Computed values

Task: estimate the PET-OMAD-S (machine-learned potential) result for Ti3Pt3Ge2Si (space group I-4m2) (+4.5% biaxial strain in the (001) plane).
Answer: energy relative to the unstrained cell 40.84 meV/atom and mean in-plane stress, positive in tension 8.542 GPa

Task: estimate the DFT-PBEsol result for CdZnO2 (space group P-4m2) (-1% biaxial strain in the (100) plane).
Answer: energy relative to the unstrained cell 1.472 meV/atom and mean in-plane stress, positive in tension -1.531 GPa

Q: What does rev-vdW-DF2 give for SnGe3Se2Te2 (space group #6) (-3% biaxial strain in the (001) plane, other dimensions held)?
A: The energy relative to the unstrained cell is 18.20 meV/atom and the mean in-plane stress, positive in tension is -3.880 GPa.

Q: What does PET-OMat-S (machine-learned potential) give for TlInAsBr (space group #69) (-1% biaxial strain in the (100) plane)?
A: The energy relative to the unstrained cell is 0.670 meV/atom and the mean in-plane stress, positive in tension is -0.356 GPa.

Task: estimate the PET-OMAD-S (machine-learned potential) result for CuAu-ordered Ga2PAs (space group P-4m2) (+2% biaxial strain in the (100) plane).
Answer: energy relative to the unstrained cell 7.794 meV/atom and mean in-plane stress, positive in tension 2.874 GPa

Task: estimate the PBE+D3(BJ) result for TiSn3S3Se5 (space group #156) (-0.5% biaxial strain in the (0001) plane).
Answer: energy relative to the unstrained cell 0.516 meV/atom and mean in-plane stress, positive in tension -0.668 GPa

Task: estimate the PET-OMat-S (machine-learned potential) result for half-Heusler DyPtBi (-0.75% biaxial strain in the (001) plane).
Answer: energy relative to the unstrained cell 1.342 meV/atom and mean in-plane stress, positive in tension -1.139 GPa

Task: estimate the PET-OMat-S (machine-learned potential) result for ZrHf3Si4 (space group Pm) (-2.4% biaxial strain in the (001) plane).
Answer: energy relative to the unstrained cell 17.04 meV/atom and mean in-plane stress, positive in tension -6.655 GPa